{"compound": "1T-platinum diselenide", "system": "-1.2% equibiaxial strain in (0001)", "method": "PBE+D3(BJ)", "ε⊥ (normal to the (0001) plane) [%]": 1.695}